Calculated properties

r²SCAN run on Bi3GeVMoO12 (space group P21/m) finished: shear modulus μ = 23 GPa, modulus of elasticity = 56 GPa
PBEsol run on ZnNiB2O5 (space group P-1) finished: shear modulus μ = 47 GPa, modulus of elasticity = 127 GPa
r²SCAN run on Sc-Hf-Cu-Al compound ScHfCuAl3 (space group P-3m1) finished: rms group velocity of electrons at the Fermi energy = 3.07 10⁵ m/s, a-axis plasma frequency = 2.73 eV, b-axis plasma energy ħω_p = 2.73 eV, ωp (E ∥ c) = 2.19 eV
r²SCAN+rVV10 run on MgAl2Te2S2 (space group C2) finished: shear modulus μ = 20 GPa, modulus of elasticity = 52 GPa
HSE06 run on BaSi2O5 (space group Pnma) finished: theoretical direct gap Eg^dir = 6.79 eV
r²SCAN run on MgZrN2 (magnesium zirconium nitride) (space group I41/amd) finished: ρ = 5.21 g/cc, energy relative to competing phases = -112 meV atom⁻¹, cohesive energy = 5.85 eV atom⁻¹
a learned potential, on a structure that the potential relaxed and DFT didn't run on ScHfVAl3 (space group R3m) finished: MLIP-relaxed volume (no DFT relaxation) = 17.44 Å^3/atom, ΔEf with both energy and relaxation from an ML potential instead of DFT = -0.415 eV atom⁻¹, machine-learned force field energy above the hull of competing phases (MLFF-optimised geometry, not optimised by DFT) = 12 meV atom⁻¹
HSEsol run on BaY2Te4 (barium yttrium telluride) (space group Pnma) finished: theoretical direct gap Eg^dir = 1.28 eV, bandgap calculated with spin–orbit coupling (SOC) = 1.04 eV, ρ = 5.68 g/cc, energy relative to competing phases = -40 meV atom⁻¹
r²SCAN+U run on Li3Ni2TiO6 (lithium nickel titanium oxide) (space group C2) finished: maximum on-site magnetic moment = 1.67 μB, volume magnetization μ0M = 0.00 T, min(E_non-FM) − EFM = -1 meV per magnetic atom
r²SCAN run on PdTaO4 (palladium tantalum oxide) (space group Cmmm), (010) face finished: E_vac − EF = 6.1 eV
r²SCAN run on Ni8Pt8B (nickel platinum boride) (space group I4/mmm) finished: magnetic moment = 0.5 μB/atom
r²SCAN+rVV10 run on CaHgCdF6 (calcium mercury cadmium fluoride) (space group P-6) finished: magnetic moment = 0.0 μB/atom